Simulation summary

bare monoclinic HfO2(-111), one impact of a neutral 15 eV Ar atom, incident along the normal, aimed at a point 0.1 Å from the middle of the widest gap between the top atoms, on a line that passes 0.30 Å from O 2.0 Å below the top and 1.78 Å from Hf 1.5 Å below the top, slab at 0 K | r2SCAN molecular dynamics (remark: not checked against measurements; one trajectory, not a mean) | kinetic energy of the reflected argon atom: 7.45 eV | final-to-initial energy ratio of scattered Ar: 49.6 % | θ$_{out}$ of reflected Ar w.r.t. the surface normal: 5 degrees | total scattering angle of reflected Ar with respect to the incident beam direction: 175 degrees
graphite(0001) surface, one impact of a neutral 14 eV Ar atom, incident angle 60° (0° = normal), undeflected path 1.80 Å from one C and 0.95 Å from a second, both in the topmost layer, sample at 0 K | r2SCAN molecular dynamics (remark: not checked against measurements; one trajectory, not a mean) | kinetic energy of the reflected argon atom: 9.61 eV | final-to-initial energy ratio of scattered Ar: 68.7 % | θ$_{out}$ of reflected Ar w.r.t. the surface normal: 66 degrees | total scattering angle of reflected Ar with respect to the incident beam direction: 54 degrees
uncovered Cu(111) substrate, one impact of a neutral 50 eV Ar atom, incident along the normal, on a line that passes 0.71 Å from Cu at the top and 1.90 Å from Cu at the top, slab at 0 K | r2SCAN molecular dynamics (remark: not checked against measurements; one trajectory, not a mean) | kinetic energy of the reflected argon atom: 4.93 eV | final-to-initial energy ratio of scattered Ar: 9.9 % | θ$_{out}$ of reflected Ar w.r.t. the surface normal: 23 degrees | total scattering angle of reflected Ar with respect to the incident beam direction: 157 degrees
clean Si(100)-p(2×2) (buckled dimers) + 10.2 Cl/nm², one impact of a neutral 25 eV Ar atom, incident along the normal, on a line that passes 1.95 Å from Cl 1.1 Å below the top and 1.75 Å from Si 4.3 Å below the top, slab at 0 K | r2SCAN molecular dynamics (remark: not checked against measurements; one trajectory, not a mean) | kinetic energy of the reflected argon atom: 2.45 eV | final-to-initial energy ratio of scattered Ar: 9.8 % | θ$_{out}$ of reflected Ar w.r.t. the surface normal: 24 degrees | total scattering angle of reflected Ar with respect to the incident beam direction: 156 degrees
rearranged form of amorphous Si3N4 with NH2 and NH, one impact of a neutral 15 eV Ar atom, incident along the normal, aimed at a point 0.1 Å from the highest Si atom, on a line that passes 0.60 Å from H 0.7 Å above the top and 0.66 Å from N at the top, slab at 0 K | r2SCAN molecular dynamics (remark: not checked against measurements; the total energy wasn't well conserved; one trajectory, not a mean; a learned potential made the glass) | kinetic energy of the reflected argon atom: 3.01 eV | final-to-initial energy ratio of scattered Ar: 20.0 %
bare Mo(110), one impact of a neutral 25 eV Ar atom, incident along the normal, on a line that passes 1.56 Å from Mo at the top and 1.68 Å from Mo at the top, slab at 0 K | r2SCAN molecular dynamics (remark: not checked against measurements; one trajectory, not a mean) | kinetic energy of the reflected argon atom: 2.20 eV | final-to-initial energy ratio of scattered Ar: 8.8 % | θ$_{out}$ of reflected Ar w.r.t. the surface normal: 2 degrees | total scattering angle of reflected Ar with respect to the incident beam direction: 178 degrees
uncovered W(110) substrate, one impact of a neutral 35 eV Ar atom, incident along the normal, on a line that passes 0.87 Å from W at the top and 0.84 Å from W 2.1 Å below the top, slab at 0 K | r2SCAN molecular dynamics (remark: not checked against measurements; one trajectory, not a mean) | kinetic energy of the reflected argon atom: 20.56 eV | final-to-initial energy ratio of scattered Ar: 58.7 % | θ$_{out}$ of reflected Ar w.r.t. the surface normal: 35 degrees | total scattering angle of reflected Ar with respect to the incident beam direction: 145 degrees
SiO$_{2}$ (amorphous, 1.4 free OH/nm²), one impact of a neutral 25 eV Ar atom, incident along the normal, on a line that passes 0.34 Å from O 0.6 Å below the top and 1.46 Å from Si 1.2 Å below the top, slab at 0 K | r2SCAN molecular dynamics (remark: not checked against measurements; the total energy wasn't well conserved; one trajectory, not a mean; a learned potential made the glass) | kinetic energy of the reflected argon atom: 0.64 eV | final-to-initial energy ratio of scattered Ar: 2.6 %
(100) face of Si$_{0.5}$Ge$_{0.5}$ with a dimer reconstruction of 2×1 periodicity and one chemisorbed chlorine per dimer atom, one impact of a neutral 50 eV Ar atom, incident along the normal, aimed at a point 0.1 Å from the middle of the widest gap between the top atoms, on a line that passes 1.85 Å from Ge 1.2 Å below the top and 0.23 Å from Ge 2.5 Å below the top, slab at 0 K | r2SCAN molecular dynamics (remark: not checked against measurements; the slab is thin for this impact; one trajectory, not a mean) | kinetic energy of the reflected argon atom: 3.36 eV | final-to-initial energy ratio of scattered Ar: 6.7 % | θ$_{out}$ of reflected Ar w.r.t. the surface normal: 10 degrees | total scattering angle of reflected Ar with respect to the incident beam direction: 170 degrees